amorphous In-Ga-O with In:Ga = 2:1, O atom (bonded to 2 In and 2 Ga; 3.57 Å from the defect) at an O vacancy holding one H (charge +1; as H on metal; the missing O was bonded to 2 In and 2 Ga; nearest metals Ga at 2.0 Å, In at 2.0 Å, In at 2.2 Å, Ga at 2.5 Å and Ga at 3.7 Å) by LAK on r2SCAN geometries (remark: such values missed their lab check; a learned potential made the glass; the sign means little, as η is near 1) → quadrupole coupling C_Q of ¹⁷O 3.72 MHz
CH2CH2I adsorbed on Rh(111) precovered with 5.0 I per nm², 1.01 nm² cell by r2SCAN+rVV10//rev-vdW-DF2 (remark: the same calculation in rev-vdW-DF2 missed its lab check on clean surfaces; an adsorbed state may be short-lived; the slab's lower magnetic state isn't used) → formation energy (against CH4(g), HI(g) and H2(g)) 1.68 eV
fluorinated (111)-oriented slab of bixbyite In₂O₃ with 3.4 × 10¹⁴ fluorine atoms per cm², ligand transfer F* + Hacac → acac* + HF, which hands acac to a top In atom (originally bonded to 3 O and 3 F), 1.78 nm² surface cell by ωB97M-V//r2SCAN+rVV10 (remark: not checked against measurements; the ligand ends on another atom) → reaction energy (from the separated reactants to the separated products) -0.36 eV
wurtzite AlN (P63mc), S on N's site next to Sc on Al's site, charge 0, spin 1/2, about Cs symmetry, nucleus: Sc with 4 N at 2.05 to 2.46 Å and 1 S at 2.39 Å, part of the defect and with the most spin by PBEsol on HSE06 geometries (remark: transition-metal guests' couplings missed their lab check; the orbital term is left out, and may be large) → isotropic ⁴⁵Sc hyperfine coupling a -40.9 MHz, axial ⁴⁵Sc hyperfine coupling b (A∥ = a + 2b) -20.4 MHz
α-cristobalite SiO2(101) with 4.9 single silanols per nm², surface O atom (bonded to Si, and to Sb of the adsorbate; 0.4 Å below the adsorbate-free surface's top heavy atom) beside the adsorbed product of the step O-Sb(OEt)2* + H → O-Sb(OEt)(OCHMe)* + H2 (earlier: Sb(OEt)3 binds at O-H and loses OEt as EtOH), coverage 0.61 per nm² by r2SCAN on r2SCAN+rVV10 geometries (remark: the product may have lower forms; less sure, as electrons probably drifted into a level that the hole pulls down) → Bader charge of O (with the core hole, counting its charge) -0.85 e
Ir (Fm3̄m), Cu impurity on the (111) surface, Cu substituting for a surface-layer Ir atom at the foot of the close-packed B-type step (triangular microfacet) on unreconstructed vicinal (332), terrace width 12.5 Å, one Cu per 8.1 Å of step by DFT (PBEsol) → height above the unrelaxed step edge -2.16 Å, offset from the unrelaxed step edge towards the lower terrace 0.89 Å, shortest Cu-Ir distance 2.63 Å
Pca2₁ Hf₀.₅Zr₀.₅O₂ with 3.12% Ba on cation sites, compensated by vacancies on 1.56% of O sites, Zr₁₆Hf₁₅BaO₆₃ SQS (one configuration), (111) film strained biaxially by -3%, collective polarization reversal, anions crossing the cation planes, Pbcm-mediated by r2SCAN+rVV10 (remark: this method missed its lab check; real films switch at far lower fields) → intrinsic coercive field from the path's steepest slope (forward) 14.8 MV/cm, intrinsic coercive field from the path's steepest slope (backward) 16.7 MV/cm
amorphous 2:1:3 indium-gallium-zinc oxide, O atom (bonded to 1 In and 3 Zn at 1.92 to 2.20 Å), melt-quench model no. 4, without defects by r2SCAN with semicore states (remark: such values missed their lab check; a learned potential made the glass) → quadrupole coupling C_Q of ¹⁷O 1.77 MHz
the gas-phase insertion SiH2Cl2 + SiHCl → SiH2ClSiHCl2 by r2SCAN-D4//ωB97X-D3(BJ) (remark: the same calculation in ωB97M-V missed its lab check on activation energies) → activation enthalpy at 298 K (from separated reactants, singlet path) -27.1 kJ/mol
gaseous CBrI3, name: bromotriiodomethane by G0W0@ωB97X-D3(BJ)//ωB97X-D3(BJ) (remark: not checked against measurements) → binding energy of occupied level 9 (counted from the highest, with levels of like energy grouped) 21.7 eV, binding energy of occupied level 10 (counted from the highest, with levels of like energy grouped) 23.4 eV, binding energy of occupied level 11 (counted from the highest, with levels of like energy grouped) 26.2 eV
single Pd adatom at a close-packed step of Pt(100) by RPBE (remark: the same calculation in r2SCAN+rVV10 missed its lab check on barriers) → hopping barrier on the upper terrace 0.718 eV, hopping barrier along the step's foot 0.455 eV, barrier for descending the step by a hop, from its upper edge 0.832 eV, Ehrlich-Schwoebel barrier by a hop (descent saddle less terrace saddle) 0.081 eV, barrier for descending the step by exchange, from its upper edge 1.116 eV, Ehrlich-Schwoebel barrier by exchange (descent saddle less terrace saddle) 0.365 eV
perovskite SrTiO₃ with 4 Sr replaced by Ca in a supercell of 8 formula units, SQS (one configuration), (111) film with in-plane parameters of SrRuO₃, SG P1, pseudocubic a ≤ b ≤ c by DFT (PBEsol) (remark: not checked against measurements) → lattice constant a 3.861 Å, lattice constant b 3.871 Å, lattice constant c 3.908 Å, volume per formula unit 58.40 Å³